Simulation summary

Sc12Ti3Fe5Ni3Be (R3m) | r²SCAN | total magnetic moment per atom 0.00 Bohr magnetons per atom
Ba₄Be₄Si₁₉ (P4₂mc) | r²SCAN | total magnetic moment per atom 0.00 Bohr magnetons per atom
Bi₃SbTe₄Se₂ (R3̄m) | r2SCAN+rVV10 | total magnetic moment per atom 0.00 Bohr magnetons per atom
Sb₂S (R3̄m) | r2SCAN+rVV10 | total magnetic moment per atom 0.00 Bohr magnetons per atom
Mn₅Al₂Si₃ (I4/mmm) | r²SCAN | total magnetic moment per atom 0.00 Bohr magnetons per atom
WMo₂C₃ (P6̄2m) | r²SCAN | total magnetic moment per atom 0.00 Bohr magnetons per atom
ZnSc2GaZrN5 (P3m1) | r²SCAN | total magnetic moment per atom 0.00 Bohr magnetons per atom
In7Ge3 (P-3) | PBEsol | total magnetic moment per atom 0.00 Bohr magnetons per atom
Ba₂Au₂Ge₁₅ (I4̄) | r²SCAN | total magnetic moment per atom 0.00 Bohr magnetons per atom
Lu₂MgWO₄N₂ (P2₁) | r2SCANh | total magnetic moment per atom 0.00 Bohr magnetons per atom
Ag₃GaI₄ (Cm) | r2SCAN+rVV10 | total magnetic moment per atom 0.00 Bohr magnetons per atom
NbO₂F (P4₂/m) | r²SCAN | total magnetic moment per atom 0.00 Bohr magnetons per atom
CuPtMo₂S₆ (R3̄m) | r2SCAN+rVV10 | total magnetic moment per atom 0.00 Bohr magnetons per atom
Ca₅Bi₆NiO₁₂Cl₆ (Amm2) | r²SCAN | total magnetic moment per atom 0.00 Bohr magnetons per atom
Si2Sb2Te (P21/m) | r2SCAN+rVV10 | total magnetic moment per atom 0.00 Bohr magnetons per atom
Ti3WN6 (R-3) | r²SCAN | total magnetic moment per atom 0.00 Bohr magnetons per atom